Simulation summary

Calculations on an O atom (bonded to 1 In, 1 Ga and 2 Zn; 3.05 Å from the defect) at interstitial H (charge -1; as H on metal; nearest metals In at 1.8 Å, Zn at 1.9 Å, Zn at 2.1 Å, Zn at 2.3 Å and In at 3.2 Å) in amorphous InGaZnO4 cooled from the melt at 3 K/ps with r²SCAN (remark: such values missed their lab check; a learned potential made the glass; usually not the lowest form at this charge; includes a lasting rearrangement of the glass) yield a quadrupole coupling C_Q of ¹⁷O of -3.87 MHz and a field-gradient asymmetry η of 0.88.